Within HSE12, GaAgV4C2(11-20) surface in P-6m2 (7.2 Å thick film) (remark: doubtful: it includes the strain energy of another functional's geometry) is found to have a γ_surf of 2.69 J/m2.
Bi2Ge2O7(110) surface in C2/m (5.7 Å thick film) was studied in LDA (remark: doubtful: it includes the strain energy of another functional's geometry), where its γ_surf equals 0.85 J/m2.
Ga4WCrTi4 in P4/m was studied in r2SCAN, where its ΔHf equals -0.37 eV per atom.
IrSr3N3(0001) surface in P63/m (7.9 Å thick film) was studied in HSE06, where its DOS near EF (about ±0.2 eV) equals 0.629 states/eV per atom.